compound & space group & system & experiment & method & remark & result \\
\hline
CuIn & No. 156 & - & - & GGA-PBEsol & - & density 8.254 g/cm³; mean distance to the nearest neighbour 2.590 Å; lattice constant a 3.109 Å; lattice constant c 8.575 Å; mean distance from the Cu site to its 12 nearest neighbours 2.849 Å \\
Hg3SSeTe & No. 156 & - & - & r²SCAN & - & density 7.654 g/cm³; mean distance to the nearest neighbour 2.671 Å; lattice constant a 4.409 Å; lattice constant c 21.66 Å; mean distance from the Hg site to its 4 nearest neighbours 2.707 Å \\
CdCrS$_2$ & No. 160 & - & - & GGA-PBEsol & - & density 4.279 g/cm³; mean distance to the nearest neighbour 2.395 Å; lattice constant a 3.948 Å; lattice constant c 19.71 Å; mean distance from the S site to its 4 nearest neighbours 2.437 Å \\
Cd$_8$S$_2$Se$_3$Te$_3$ & No. 25 & - & - & GGA-PBE & - & density 6.112 g/cm³; mean distance to the nearest neighbour 2.723 Å; lattice constant a 3.945 Å; lattice constant b 7.925 Å; lattice constant c 13.76 Å; mean distance from the Cd site to its first shell of neighbours 2.997 Å \\
CdSSeZn & No. 160 & - & - & GGA-PBE & - & density 4.860 g/cm³; mean distance to the nearest neighbour 2.437 Å; lattice constant a 4.115 Å; lattice constant c 20.19 Å; mean distance from the Zn site to its 4 nearest neighbours 2.468 Å \\
lambda-manganese dioxide & - & - & a = 8.036 Å (high-temperature cubic); MnO2 (phase not stated): density 5 g/cm³ (298 K) & GGA-PBE & - & density 4.312 g/cm³; mean distance to the nearest neighbour 1.919 Å; lattice constant a 8.121 Å; mean distance from the O site to its 3 nearest neighbours 1.919 Å \\
chalcopyrite AgInSe2 & I-42d & - & density 5.81 g/cm³ (chalcopyrite, X-ray), a = 6.095, c = 11.69 Å (chalcopyrite, 298 K) & GGA-PBE & - & density 5.478 g/cm³; mean distance to the nearest neighbour 2.649 Å; lattice constant a 6.188 Å; lattice constant c 12.05 Å; mean distance from the Ag site to its 4 nearest neighbours 2.672 Å \\
bcc lithium & - & started as bcc & density 0.53 g/cm³, a = 3.491 Å (bcc, 0 K) & GGA-PBEsol & - & density 0.568 g/cm³; mean distance to the nearest neighbour 2.977 Å; lattice constant a 3.437 Å; shortest distance from Li to another atom 2.977 Å \\
NiPdSi$_2$Ti$_2$ & No. 11 & - & - & GGA-PBE & - & density 6.231 g/cm³; mean distance to the nearest neighbour 2.426 Å; lattice constant a 6.269 Å; lattice constant b 3.724 Å; lattice constant c 7.238 Å; β of the conventional cell 90.78 ° \\
Cd2STe & P3m1 & P3m1 order with 12% unlike pairs & - & r²SCAN & - & density 5.303 g/cm³; mean distance to the nearest neighbour 2.656 Å; lattice constant a 4.402 Å; lattice constant c 28.70 Å \\
Cd$_3$Ge & No. 225 & - & - & GGA-PBEsol & - & density 8.204 g/cm³; mean distance to the nearest neighbour 2.998 Å; lattice constant a 6.923 Å; mean distance from the Cd site to its 8 nearest neighbours 2.998 Å \\
AlBiLa$_2$O$_6$ & No. 123 & - & - & GGA-PBEsol & - & density 7.268 g/cm³; mean distance to the nearest neighbour 2.115 Å; lattice constant a 4.160 Å; lattice constant c 8.052 Å; mean distance from the Bi site to its 6 nearest neighbours 2.140 Å \\
Au$_2$Ge$_2$Te$_5$ & No. 156 & - & - & rVV10 & - & density 8.015 g/cm³; mean distance to the nearest neighbour 2.919 Å \\
AlGaO$_3$ & No. 148 & R-3 order with 62% unlike pairs & - & GGA-PBE & - & density 5.094 g/cm³; mean distance to the nearest neighbour 1.914 Å; lattice constant a 4.939 Å; lattice constant c 26.80 Å \\
Cd$_2$H$_4$Ni & No. 65 & - & - & GGA-PBEsol & - & density 6.903 g/cm³; mean distance to the nearest neighbour 1.737 Å; lattice constant a 5.899 Å; lattice constant b 6.872 Å; lattice constant c 6.826 Å; mean distance from the Cd site to its 8 nearest neighbours 2.365 Å \\
MoReSe$_4$ & No. 187 & - & - & PBE+D3(BJ) & - & density 8.527 g/cm³; mean distance to the nearest neighbour 2.527 Å; lattice constant a 3.262 Å; lattice constant c 12.64 Å; mean distance from the Re site to its 6 nearest neighbours 2.527 Å \\
GaGeSb$_3$Se$_8$Sn & No. 6 & - & - & PBE+D3(BJ) & - & density 6.185 g/cm³; mean distance to the nearest neighbour 2.695 Å; lattice constant a 6.758 Å; lattice constant b 3.900 Å; lattice constant c 13.03 Å; β of the conventional cell 100.3 ° \\
F$_6$MgRb$_2$Zn & No. 123 & - & - & GGA-PBEsol & - & density 4.566 g/cm³; mean distance to the nearest neighbour 2.202 Å; lattice constant a 4.084 Å; lattice constant c 8.169 Å; mean distance from the Mg site to its 6 nearest neighbours 2.033 Å \\
C$_2$CaHgO$_6$ & No. 148 & - & - & r²SCAN & - & density 4.845 g/cm³; mean distance to the nearest neighbour 1.507 Å; lattice constant a 5.060 Å; lattice constant c 16.73 Å; mean distance from the Hg site to its 6 nearest neighbours 2.395 Å \\
NaCl-type silver iodide & - & - & AgI (phase not stated): density 5.67 g/cm³ (298 K) & GGA-PBEsol & - & density 7.280 g/cm³; mean distance to the nearest neighbour 2.992 Å; lattice constant a 5.983 Å; mean distance from the I site to its 6 nearest neighbours 2.992 Å \\
Ba2SrSn3O9 & P4/mmm & - & - & GGA-PBE & - & density 6.666 g/cm³; mean distance to the nearest neighbour 2.241 Å; lattice constant a 4.153 Å; lattice constant c 12.46 Å; mean distance from the Sn site to its 5 nearest neighbours 2.073 Å \\
Cd$_6$S$_5$Se & No. 156 & - & - & GGA-PBE & - & density 4.777 g/cm³; mean distance to the nearest neighbour 2.570 Å; lattice constant a 4.214 Å; lattice constant c 20.65 Å; mean distance from the Cd site to its 4 nearest neighbours 2.582 Å \\
AgF$_4$P & No. 65 & - & - & GGA-PBEsol & - & density 4.056 g/cm³; mean distance to the nearest neighbour 2.003 Å; lattice constant a 7.394 Å; lattice constant b 7.467 Å; lattice constant c 3.186 Å; mean distance from the P site to its 6 nearest neighbours 1.998 Å \\
Al$_2$AsInP$_2$ & No. 44 & - & - & GGA-PBEsol & - & density 3.713 g/cm³; mean distance to the nearest neighbour 2.423 Å; lattice constant a 4.003 Å; lattice constant b 4.020 Å; lattice constant c 16.99 Å; mean distance from the In site to its 4 nearest neighbours 2.559 Å \\
GeO$_2$Sn & No. 99 & - & - & r2SCAN+rVV10 & - & density 6.048 g/cm³; mean distance to the nearest neighbour 2.110 Å; lattice constant a 3.675 Å; lattice constant c 4.539 Å; mean distance from the Ge site to its 4 nearest neighbours 2.078 Å \\
GeO$_4$Si & No. 1 & P1 order with 25% unlike pairs & - & GGA-PBE & doubtful: the cells may differ in a second way, such as a distortion that only some of them made, so their differences needn't come from the stated change & density 2.804 g/cm³; mean distance to the nearest neighbour 1.682 Å \\
Hf$_3$S$_4$Se$_2$ & No. 164 & - & - & PBE+D3(BJ) & - & density 6.737 g/cm³; mean distance to the nearest neighbour 2.584 Å; lattice constant a 3.642 Å; lattice constant c 17.63 Å; mean distance from the Hf site to its 6 nearest neighbours 2.584 Å \\
silver telluride & No. 139 & - & Ag2Te (hessite, P21/c): density 8.4 g/cm³ & GGA-PBEsol & - & density 8.019 g/cm³; mean distance to the nearest neighbour 2.853 Å; lattice constant a 4.804 Å; lattice constant c 6.162 Å; shortest distance from Ag to another atom 2.853 Å \\
CoNiSi2Sb2 & R3m & - & - & GGA-PBE & - & density 6.681 g/cm³; mean distance to the nearest neighbour 2.486 Å; lattice constant a 4.268 Å; lattice constant c 19.72 Å; mean distance from the Sb site to its 10 nearest neighbours 2.804 Å \\
PbGe4Se2Te3 & Cm & - & - & GGA-PBEsol & - & density 6.740 g/cm³; mean distance to the nearest neighbour 2.769 Å; lattice constant a 7.300 Å; lattice constant b 4.126 Å; lattice constant c 17.13 Å; β of the conventional cell 97.54 ° \\
La$_2$CH & No. 166 & - & - & GGA-PBEsol & - & density 6.387 g/cm³; mean distance to the nearest neighbour 2.632 Å; lattice constant a 3.743 Å; lattice constant c 18.69 Å; mean distance from the H site to its 6 nearest neighbours 2.734 Å \\
MnCoPd & P3m1 & - & - & GGA-PBE & - & density 8.960 g/cm³; mean distance to the nearest neighbour 2.547 Å; lattice constant a 4.203 Å; lattice constant c 2.668 Å; mean distance from the Pd site to its 14 nearest neighbours 2.767 Å \\